ZnSbF5 [Cc] was studied in r2SCAN meta-GGA, where its elastic constant C46 equals 3.3 GPa.

C14H18Cl2N6O6 [P-1] was studied in r2SCAN+rVV10, where its ⟨q_Bader⟩(C) equals 0.82 e, its ⟨q_Bader⟩(H) equals 0.23 e, its ⟨q_Bader⟩(O) equals -1.22 e, its ⟨q_Bader⟩(N) equals -1.32 e and its ⟨q_Bader⟩(Cl) equals -0.23 e.

AlRuMo2 [Immm] was studied in r2SCAN meta-GGA, where its perceptual lightness L* equals 79, its CIE 1976 a* coordinate equals -1, its b* (CIELAB color) equals -3 and its CIELAB chroma equals 3.

Sc4FePd3 [P4/mmm] was studied in r2SCAN meta-GGA, where its magnetization M equals 0.15 Bohr magnetons per atom.